DFT results

Task: estimate the LDA result for BaY2Se3 (space group P-3m1) (ordered C2/m structure).
Answer: DOS within ~0.4 eV of EF 0.451 states/eV per atom

Task: estimate the r2SCAN+rVV10 result for TiSn3S4Se4 (space group Pm) (+3% [010] uniaxial strain).
Answer: volume per atom 24 Å^3/atom